At the LAK on r²SCAN geometries level, the F-43m AlSb host with carbon incorporated at 1.56% of the aluminum lattice positions (2.7×10²⁰ cm⁻³) (periodic dopant array, charge state q = 0, cell fixed to the undoped r2SCAN+rVV10 lattice, no SOC) (remark: not checked against measurements) shows a C contribution to the conduction band minimum of 3.2 % and a conduction-band-edge spin splitting ΔE_c (minority − majority) of 0.025 eV.